DFT results

Within DFT (PBE), a neutral cadmium vacancy in MgCd2ZnS2O2 [Amm2, orthorhombic] (32-atom simulation cell) (remark: doubtful: the result may have an error that comes from the set-up or the analysis) is found to have an average outward displacement of the defect's nearest neighbors of 0.263 Å.
A neutral strontium vacancy in Sr2NbTiO6 [P4/mmm, tetragonal] (30-atom simulation cell) was studied in DFT (PBEsol), where its average outward displacement of the defect's nearest neighbors equals 0.079 Å and its maximum host-atom displacement equals 0.106 Å.